compound	symmetry	system	method	remark	result
rutile NiF2	P42/mnm	+2% biaxial strain in the (001) plane	DFT-LDA	doubtful	strain energy 3.475 meV per atom; average of the two in-plane principal stresses (tension taken as positive) 2.743 GPa
ordered Cs₀.₅K₀.₅Cl	R-3m	ε_biax = +1% in the (0001) plane	GGA-PBEsol	-	strain energy 0.344 meV per atom; average of the two in-plane principal stresses (tension taken as positive) 0.200 GPa
ordered HfVSi₁.₅Ge₀.₅	Pm	ε_biax = +2.4% in the (001) plane	SevenNet-0 (machine-learned potential)	-	strain energy 4.389 meV per atom; average of the two in-plane principal stresses (tension taken as positive) 1.587 GPa
Ti₂NbN₃	P-3m1	ε_biax = -0.5% in the (0001) plane	PET-OMat-S (machine-learned potential)	-	strain energy 0.584 meV per atom; average of the two in-plane principal stresses (tension taken as positive) -1.903 GPa
gamma-GaSe	-	ε_biax = -1% in the (0001) plane	DFT-LDA	-	strain energy 1.875 meV per atom; average of the two in-plane principal stresses (tension taken as positive) -1.281 GPa
ordered AlAs₀.₇₅Sb₀.₂₅	R3m	ε_biax = +1% in the (0001) plane	PBE+D3(BJ)	-	strain energy 2.208 meV per atom; average of the two in-plane principal stresses (tension taken as positive) 1.423 GPa
ordered BaZr₀.₅Ti₀.₅O₃	P4/mmm	under uniaxial strain of +2% in the [110] direction	MACE-MPA-0 (machine-learned potential)	-	strain energy 4.017 meV per atom; uniaxial stress (tension positive) 4.499 GPa
Fe₃Co	R-3m	under uniaxial strain of +0.5% in the [11-20] direction	EAM (force field)	-	strain energy 0.023 meV per atom; uniaxial stress (tension positive) 0.197 GPa
In₃P₂As	Pmm2	ε_biax = +2% in the (001) plane	GFN1-xTB (tight binding)	-	strain energy 4.187 meV per atom; average of the two in-plane principal stresses (tension taken as positive) 1.259 GPa
ordered Ga₁.₅Al₀.₅O₃	Cm	ε_biax = -0.8% in the (100) plane	MACE-MPA-0 (machine-learned potential)	-	strain energy 1.038 meV per atom; average of the two in-plane principal stresses (tension taken as positive) -1.952 GPa
AlCNi₃	Pm-3m	under uniaxial strain of +4.5% in the [110] direction	PET-OMAD-S (machine-learned potential)	-	strain energy 10.10 meV per atom; uniaxial stress (tension positive) 6.726 GPa
CrN	I4/mmm	ε_biax = -3% in the (001) plane	GGA-PBEsol	doubtful	strain energy 37.16 meV per atom
ordered Sn₁.₅Ge₀.₅SiN₄	Pm	ε_biax = -2% in the (001) plane	GGA-PBE	-	strain energy 8.495 meV per atom; average of the two in-plane principal stresses (tension taken as positive) -4.834 GPa
CePdGa6	P4/mmm	-2% biaxial strain in the (100) plane	GGA-PBEsol	-	strain energy 6.754 meV per atom; average of the two in-plane principal stresses (tension taken as positive) -3.094 GPa
ordered Ga₀.₆Al₀.₄As₀.₄Sb₀.₆	Imm2	+5.4% [001]/[010] shear strain	PET-MAD-S 1.6+D3(BJ) (machine-learned potential)	-	strain energy 10.56 meV per atom; shear stress 2.413 GPa
wurtzite LiI	-	(0001) plane strained biaxially by -2.25%, remaining dimensions unchanged	PET-MAD-S 1.6 (machine-learned potential)	-	strain energy 3.206 meV per atom; average of the two in-plane principal stresses (tension taken as positive) -0.739 GPa
cotunnite (PbCl2)	Pnma	+1.2% biaxial strain in the (010) plane	PET-OMat-S (machine-learned potential)	-	strain energy 0.445 meV per atom; average of the two in-plane principal stresses (tension taken as positive) 0.194 GPa
2H-AgInO₂	-	ε_biax = -1% in the (0001) plane	DFT-LDA	-	strain energy 1.912 meV per atom; average of the two in-plane principal stresses (tension taken as positive) -2.160 GPa
SrPdO₂	P4/mmm	ε_biax = +2% in the (100) plane	PET-MAD-S 1.6 (machine-learned potential)	-	strain energy 8.116 meV per atom; average of the two in-plane principal stresses (tension taken as positive) 4.341 GPa
ordered Na₀.₇₅Li₀.₂₅S	P3m1	ε_biax = -2% in the (0001) plane	PBEsol+D3(BJ)	-	strain energy 4.374 meV per atom; average of the two in-plane principal stresses (tension taken as positive) -1.891 GPa
BiSbS3	R3m	-3% uniaxial strain along [1-100]	vdW-DF-cx	-	strain energy 5.128 meV per atom; uniaxial stress (tension positive) -2.117 GPa
ordered Hg₀.₈Zn₀.₂Te	I-4m2	ε_biax = +2.25% in the (110) plane	GGA-PBE	-	strain energy 3.921 meV per atom; average of the two in-plane principal stresses (tension taken as positive) 0.800 GPa
Li₂Fe₃TeO₈	P6₃mc	ε_biax = +3% in the (0001) plane	MACE-MPA-0 (machine-learned potential)	-	strain energy 12.69 meV per atom; average of the two in-plane principal stresses (tension taken as positive) 5.878 GPa
MgPb₂S₂Se	Imm2	(100) plane strained biaxially by +1.5%, remaining dimensions unchanged	GGA-PBE	-	strain energy 3.844 meV per atom; average of the two in-plane principal stresses (tension taken as positive) 1.714 GPa